Calculated properties

formula  space group  method  remark  result
Li6FeV(CO3)2(PO4)2  Pm  r2SCAN+U  -  net magnetic moment 0.00 μB per atom
YScGeSe  R3m, no. 160  r²SCAN  -  mean Bader basin volume (Y) 15.8 Å³; mean Bader basin volume (Sc) 11.8 Å³; mean Bader basin volume (Ge) 32.5 Å³; mean Bader basin volume (Se) 31.9 Å³
Pd3Pt2Zn3  Immm, no. 71  r²SCAN  -  elastic constant (C11) 192 GPa; elastic constant (C12) 165 GPa; elastic constant (C13) 173 GPa; elastic constant (C22) 245 GPa; elastic constant (C23) 140 GPa; elastic constant (C33) 221 GPa
ScMg4Cu5  P4/mmm, no. 123  r²SCAN  -  unscreened plasma energy of free electrons 6.60 eV; least unscreened plasma energy over polarisations 6.17 eV; lowest plasmon 12.65 eV; plasmonic quality −ε1/ε2 at 633 nm 1.0; sunlight absorbed by an opaque piece 23 %; daylight through a 10 nm film 29 %
K2CeCuF8  P-1, no. 2  r²SCAN  -  magnetisation 0.061 T
C11H10O3N2S  Cm, no. 8  r2SCAN+rVV10  -  electron mass (at 22° from c) 7.8 m_e; electron mass (along b) 12 m_e; electron mass (along [101]) 25 m_e
BaInAs  Pnma  r2SCAN+rVV10  -  plasma frequency 1.13 eV; rms Fermi velocity 4.53 ×10⁵ m/s; resistivity times mean free path 189 ×10⁻¹⁶ Ω m²; lowest plasma frequency 0.85 eV; highest plasma frequency 1.47 eV; resistivity times mean free path along best axis 126 ×10⁻¹⁶ Ω m²
BaY2Mg9  R-3m, no. 166  r²SCAN  -  electrons per atom (filled shells, Ba 5p) 6.0; band centre from the Fermi level (filled shells, Ba 5p) -13.88 eV; electrons per atom (filled shells, Y 4d) 2.4; band centre from the Fermi level (filled shells, Y 4d) -1.04 eV
Co2NiGe  P4/mmm  r²SCAN  -  permittivity at 633 nm (ε1) -2.6; permittivity at 633 nm (ε2) 36
Ti4ZnGa11  P4mm  r²SCAN  metallic, and in good metals electrons carry most of the heat  bulk over shear modulus 1.49; longitudinal sound speed 5.53 km/s; transverse sound speed 3.29 km/s; mean sound speed 3.64 km/s; Debye temperature 437 K; minimum lattice thermal conductivity 1.1 W/(m K)
Ca2InO3F  P4/nmm, no. 129  r2SCAN shifted to the HSE06 gap  -  onset of direct absorption at 1 per μm 4.69 eV; theoretical onset above band gap 1.05 eV; onset of direct absorption at 10 per μm 5.62 eV; direct absorption at 589 nm 0.00 per μm; efficiency of an ideal solar cell 0.5 μm thick by direct absorption 0.0 %
Y2NiZnC  P4/mmm, no. 123  r²SCAN  -  nearest neighbours (Ni–C) 1.83 Å; nearest neighbours (Y–C) 2.49 Å; nearest neighbours (Y–Zn) 3.09 Å
X1-lutetium monosilicate  -  r2SCAN shifted to the HSE06 gap  -  onset of direct absorption at 1 per μm 6.69 eV; theoretical onset above band gap 0.35 eV; onset of direct absorption at 10 per μm 7.52 eV; direct absorption at 589 nm 0.00 per μm; efficiency of an ideal solar cell 0.5 μm thick by direct absorption 0.0 %
ZrFeRhSi2  I-4m2, no. 119  r²SCAN  -  largest spin moment within a sphere 1.90 μB
LiAg2Bi3S6  C2/m, no. 12  r2SCAN shifted to the HSE06 gap with spin–orbit coupling  -  theoretical onset above band gap 0.58 eV; onset of direct absorption at 10 per μm 1.74 eV; direct absorption at 589 nm 33 per μm; efficiency of an ideal solar cell 0.5 μm thick by direct absorption 15.8 %
NiVF6  P-1, no. 2  r2SCAN+U shifted to the HSE06 gap  -  refractive index at long wavelengths 1.64; electronic permittivity 2.70; refractive index at 589 nm 1.67; birefringence at long wavelengths 0.029; birefringence at 589 nm 0.031; Abbe number 31